Compound  System  Method  Remark  Result
gaseous SiF3(OSiMe3)  name: trifluoro(trimethylsiloxy)silane  G0W0@ωB97X-D3(BJ)//ωB97X-D3(BJ)  -  binding energy of occupied level 7 (counted from the highest, with levels of like energy grouped) 15.0 eV; binding energy of occupied level 8 (counted from the highest, with levels of like energy grouped) 15.0 eV; binding energy of occupied level 9 (counted from the highest, with levels of like energy grouped) 15.3 eV; binding energy of occupied level 10 (counted from the highest, with levels of like energy grouped) 15.5 eV; binding energy of occupied level 11 (counted from the highest, with levels of like energy grouped) 16.1 eV; binding energy of occupied level 12 (counted from the highest, with levels of like energy grouped) 16.8 eV
gaseous Co(OMe)2  name: dimethoxocobalt  G0W0@ωB97X-D3(BJ)//ωB97X-D3(BJ)  not checked against measurements  binding energy of occupied level 7 (counted from the highest, with levels of like energy grouped) 10.9 eV; binding energy of occupied level 8 (counted from the highest, with levels of like energy grouped) 10.9 eV; binding energy of occupied level 9 (counted from the highest, with levels of like energy grouped) 11.0 eV; binding energy of occupied level 10 (counted from the highest, with levels of like energy grouped) 12.8 eV; binding energy of occupied level 11 (counted from the highest, with levels of like energy grouped) 13.8 eV; binding energy of occupied level 12 (counted from the highest, with levels of like energy grouped) 13.9 eV
gaseous HfF4(NHMe2)  name: (dimethylamine)tetrafluorohafnium  G0W0@ωB97X-D3(BJ)//ωB97X-D3(BJ)  not checked against measurements  binding energy of occupied level 7 (counted from the highest, with levels of like energy grouped) 15.1 eV; binding energy of occupied level 8 (counted from the highest, with levels of like energy grouped) 15.2 eV; binding energy of occupied level 9 (counted from the highest, with levels of like energy grouped) 15.6 eV; binding energy of occupied level 10 (counted from the highest, with levels of like energy grouped) 16.6 eV; binding energy of occupied level 11 (counted from the highest, with levels of like energy grouped) 17.2 eV; binding energy of occupied level 12 (counted from the highest, with levels of like energy grouped) 18.3 eV
gaseous AlMe(O2CH)  name: (formato)(methyl)aluminium  G0W0@ωB97X-D3(BJ)//ωB97X-D3(BJ)  not checked against measurements  binding energy of occupied level 7 (counted from the highest, with levels of like energy grouped) 16.3 eV; binding energy of occupied level 8 (counted from the highest, with levels of like energy grouped) 17.2 eV; binding energy of occupied level 9 (counted from the highest, with levels of like energy grouped) 18.0 eV; binding energy of occupied level 10 (counted from the highest, with levels of like energy grouped) 21.3 eV; binding energy of occupied level 11 (counted from the highest, with levels of like energy grouped) 21.4 eV; binding energy of occupied level 12 (counted from the highest, with levels of like energy grouped) 22.0 eV
gaseous Si(SiCl3)Cl  name: chloro(trichlorosilyl)silicon  G0W0@ωB97X-D3(BJ)//ωB97X-D3(BJ)  -  binding energy of occupied level 7 (counted from the highest, with levels of like energy grouped) 14.7 eV; binding energy of occupied level 8 (counted from the highest, with levels of like energy grouped) 16.5 eV; binding energy of occupied level 9 (counted from the highest, with levels of like energy grouped) 18.1 eV
gaseous SiF(NH2)3  name: triaminofluorosilane  G0W0@ωB97X-D3(BJ)//ωB97X-D3(BJ)  -  binding energy of occupied level 7 (counted from the highest, with levels of like energy grouped) 15.5 eV; binding energy of occupied level 8 (counted from the highest, with levels of like energy grouped) 15.8 eV; binding energy of occupied level 9 (counted from the highest, with levels of like energy grouped) 16.9 eV; binding energy of occupied level 10 (counted from the highest, with levels of like energy grouped) 17.2 eV; binding energy of occupied level 11 (counted from the highest, with levels of like energy grouped) 17.3 eV; binding energy of occupied level 12 (counted from the highest, with levels of like energy grouped) 18.6 eV